Calculated properties

Q: What does HSE06 give for BeHg₂Zn₂Se₅ [I-4m2, tetragonal] (+2.4% uniaxial strain along [100])?
A: The computed bandgap energy is 1.28 eV.

Q: What does r2SCAN give for Cd2Hg3Te5 [R3m] (-1% biaxial strain in the (0001) plane) (remark: doubtful: the gap is so narrow that the bands may be crossed or inverted)?
A: The computed bandgap energy is 0.04 eV.

Task: estimate the PBEsol result for Ca₂Cu₃Sb [R-3m, rhombohedral] (on the lattice of Ca2Pd3Sb).
Answer: computed bandgap energy 0.00 eV

Q: What does SCAN give for Pd₂Au₃In₃ [P-62m, hexagonal]?
A: The computed bandgap energy is 0.00 eV.